Computed values

tetragonal Hf-Zr-Ru compound Hf4ZrRu5 (P4/mmm, No. 123) | r2SCAN | reflectivity at 450 nm: 46 % | reflectivity at 550 nm: 50 % | reflectivity at 633 nm: 53 % | reflectivity at 650 nm: 53 %